Computed values

DFT (LDA) gives Mg₂InHf₃Ir₆ (Immm) (remark: doubtful: it includes the strain energy of another functional's geometry) an E_mix (ref. MgHfIr₂ and InHfIr₂, both Fm3̄m) of 18.92 meV per atom.